Within r2SCAN meta-GGA, Li7Nb8O24 (P1) is found to have an E_hull of 42 meV/atom, a cohesive energy of 6.08 eV per atom and a volumetric mass density of 4.58 g/cm³.
platinum antimonide (Pt5Sb) (Cmmm, no. 65) was studied in r2SCAN meta-GGA, where its incompressibility equals 226 GPa.
Within r2SCAN meta-GGA, CaZr2Ni9 intermetallic (R-3m, no. 166) is found to have a partial DOS of Ca 3d states at EF per eV and Ca atom of 0.24, a partial DOS of Zr 4d states at EF per eV and Zr atom of 0.66 and a partial DOS of Ni 3d states at EF per eV and Ni atom of 0.82.
Within r²SCAN+rVV10, potassium silver bromide (KAg3Br6) (Cmmm, no. 65) is found to have an ε″ (interband, 3 eV) of 0.68 and an ε″ (interband, 5 eV) of 1.3.